Computed values

Compound & System & Method & Remark & Mean energy of the lowest majority-spin Ce f level in the conduction band (above the valence band edge) [eV] & Bottom of the lowest majority-spin Ce f level in the conduction band (above the valence band edge) [eV] & Top of the lowest majority-spin Ce f level in the conduction band (above the valence band edge) [eV] & Filling of the lowest majority-spin Ce f level in the conduction band [%] & Share on Ce of the lowest majority-spin Ce f level in the conduction band [%] \\
\hline
In2O3 (Ia-3) doped with cerium to 9.5×10²⁰ cm⁻³ (3.12% of the indium sites) & neutral impurity under periodic boundary conditions, site surrounded by 6 O, site-symmetry group 2, cell held at the undoped r2SCAN lattice, without spin-orbit coupling & LAK on r2SCAN geometries & not checked against measurements; another form is close in energy, and other methods may prefer it; dopant states pin the Fermi level, so the carrier count is an estimate & 2.69 & 2.68 & 2.70 & 55 & 97 \\